Task: estimate the RPBE ΔSCF on r2SCAN+rVV10 geometries result for a surface Ru atom (bonded to 6 Al and 4 Ru, and to Si of the adsorbate; level with the adsorbate-free surface's top heavy atom) beside reacted SiCl4 (split into Cl2Si (on Ru) and 2 × Cl (on Al and Ru)) on pristine RuAl (110) facet (adsorbed at an areal density of 1.00/nm²) (remark: its lab check passed, but had no case like this; its calibration, in a metal, may not carry over; other products may be lower).
Answer: core-level Ru 3d5/2 binding energy (from the Fermi level, calibrated to one measured line) 279.06 eV

Q: What does r2SCAN ΔSCF on r2SCAN+rVV10 geometries give for a Ru atom (bonded to 7 C, and to 3 Ru of the surface) of intact adsorbed tricarbonyl(1,3-cyclohexadiene)ruthenium on Ru(0001) with one hcp-bound O atom per four top-layer Ru atoms (2×2 periodicity) (adsorbed at an areal density of 0.99/nm²) (remark: its lab check passed, but had no case like this; less sure for a transition metal in a compound)?
A: The core-level Ru 3d5/2 binding energy (from the Fermi level, calibrated to one measured line) is 280.71 eV, the core-level Ru 3d5/2 binding-energy shift (relative to the substrate's own line) is 0.71 eV, the initial-state part of the Ru 3d5/2 shift (relative to the substrate's own line) is 0.19 eV and the final-state (screening) part of the Ru 3d5/2 shift (relative to the substrate's own line) is 0.52 eV.